DFT results

[r²SCAN] 3C-SiC [F-43m], interstitial Fe (remark: a lower state may be missing): number of singly occupied orbitals in the +2 charge state = 0.0, number of singly occupied orbitals in the +1 charge state = 1, number of singly occupied orbitals in the 0 charge state = 2, local magnetic moment on the Fe atom in charge state 0, within its PAW sphere = 1.49 Bohr magnetons
[r²SCAN] rhombohedral LaAlO3 [R-3c], interstitial platinum (Pt_i) (remark: the spin is unsure; a lower state may be missing): number of singly occupied orbitals in the +3 charge state = 1, number of singly occupied orbitals in the +2 charge state = 0.0, number of singly occupied orbitals in the 0 charge state = 0.0, local magnetic moment on the Pt atom in charge state +3, within its PAW sphere = 0.16 Bohr magnetons
[r²SCAN+rVV10] 2H-MoSe2 [P63/mmc], Re on Mo's site (remark: the spin is unsure): number of singly occupied orbitals in the +1 charge state = 0.0, number of singly occupied orbitals in the 0 charge state = 1, number of singly occupied orbitals in the -1 charge state = 0.0, local magnetic moment on the Re atom in charge state 0, within its PAW sphere = 0.51 Bohr magnetons
[r²SCAN] hafnium zirconium oxide HfZrO4 [P2_1], substitutional carbon on the zirconium site (CZr), ordered alloy: number of singly occupied orbitals in the +4 charge state = 0.0, number of singly occupied orbitals in the +3 charge state = 1, number of singly occupied orbitals in the +1 charge state = 1, number of singly occupied orbitals in the 0 charge state = 0.0, number of singly occupied orbitals in the -2 charge state = 0.0, number of singly occupied orbitals in the -3 charge state = 1
[r²SCAN] rhombohedral YOF [R-3m], substitutional boron on the fluorine site (BF) (remark: the spin is unsure): number of singly occupied orbitals in the -4 charge state = 0.0, local magnetic moment on the B atom in charge state +1, within its PAW sphere = 0.32 Bohr magnetons, local magnetic moment on the B atom in charge state 0, within its PAW sphere = 0.58 Bohr magnetons, local magnetic moment on the B atom in charge state -2, within its PAW sphere = 0.62 Bohr magnetons, local magnetic moment on the B atom in charge state -3, within its PAW sphere = 0.30 Bohr magnetons
[r²SCAN] monoclinic ZrO2 [P2_1/c], substitutional tungsten on the zirconium site (WZr) (remark: the spin is unsure): number of singly occupied orbitals in the +2 charge state = 0.0, number of singly occupied orbitals in the +1 charge state = 1, number of singly occupied orbitals in the 0 charge state = 2, number of singly occupied orbitals in the -1 charge state = 1, number of singly occupied orbitals in the -2 charge state = 0.0, local magnetic moment on the W atom in charge state +1, within its PAW sphere = 0.83 Bohr magnetons
[r²SCAN] alpha-TeO2 [P41212], Mo on Te's site (remark: the spin is unsure): number of singly occupied orbitals in the +2 charge state = 0.0, number of singly occupied orbitals in the 0 charge state = 0.0, number of singly occupied orbitals in the -1 charge state = 1, number of singly occupied orbitals in the -2 charge state = 2, local magnetic moment on the Mo atom in charge state -1, within its PAW sphere = 0.83 Bohr magnetons, local magnetic moment on the Mo atom in charge state -2, within its PAW sphere = 1.64 Bohr magnetons
[r²SCAN] cubic diamond (C), substitutional arsenic dopant (AsC): number of singly occupied orbitals in the +1 charge state = 0.0, number of singly occupied orbitals in the 0 charge state = 1, local magnetic moment on the As atom in charge state 0, within its PAW sphere = 0.06 Bohr magnetons